Calculated properties

* CuCo6Ni [Pm]: PBEsol mean distance from the Cu site to its 12 nearest neighbours 2.471 Å
* Fe2CoCu [P2/m]: PBE mean distance from the Cu site to its 12 nearest neighbours 2.540 Å